Computed values

When Hg2NaO2I (P6222, No. 180) is calculated with r2SCAN, of the electrons alone, the refractive index is 2.229 and the birefringence is 0.192.

When VMnLiCl6 (P312, No. 149) is calculated with PBEsol+U, of the electrons alone, at long wavelengths (remark: relaxed again to a c axis 8% longer than its try's), the refractive index is 1.827 and the birefringence is 0.264.

When TlNaF4 (I41/amd, No. 141) is calculated with r2SCAN, of the electrons alone, the refractive index is 1.653 and the birefringence is 0.058.

When LiBF4 (lithium borofluoride) (Cmcm, No. 63) is calculated with r2SCAN, of the electrons alone, at long wavelengths, the refractive index is 1.365 and the birefringence is 0.002.

When CdCl2-type nickelous chloride is calculated with PBE+U+D3, of the electrons alone, at long wavelengths, the refractive index is 1.926 and the birefringence is 0.239.

We ran r2SCAN, of the electrons alone on AcLiCs2Br6 (Fm-3m, No. 225) and found that its refractive index is 1.732 and its birefringence is 0.000.

We ran r2SCAN, of the electrons alone on TlNO3 (Pnma) and found that its refractive index is 1.848 and its birefringence is 0.147. In the lab, TlNO3 (orthorhombic, Pnma) shows a refractive index of 1.817 (at 589 nm).

We ran r2SCAN, of the electrons alone on AgBrCl (C2/m) and found that its refractive index is 2.473 and its birefringence is 1.227.

We ran r2SCAN, of the electrons alone, at long wavelengths on NaCaBi (F-43m) and found that its refractive index is 2.628 and its birefringence is 0.000.

When BaTiO3 (barium metatitanate) (P41, No. 76) is calculated with r2SCAN, of the electrons alone, at long wavelengths, the refractive index is 2.298 and the birefringence is 0.050. Measurements on BaTiO3 (cubic) find a refractive index of 2.42 (at 633 nm, above Curie temperature). Measurements on BaTiO3 (phase not stated) find a size of the birefringence of 0.056 (single crystal, at 546 nm, flux-grown, ferroelectric phase).

We ran PBE+U, of the electrons alone on LiNiF3 (R3c) and found that its refractive index is 1.544 and its birefringence is 0.007.

We ran PBE+U, of the electrons alone, at long wavelengths on CoKIO6 (P312, No. 149) and found that its refractive index is 2.142 and its birefringence is 0.782.

We ran r2SCAN, of the electrons alone, at long wavelengths on TaHfLuO6 (Pc, No. 7) and found that its refractive index is 2.122 and its birefringence is 0.086.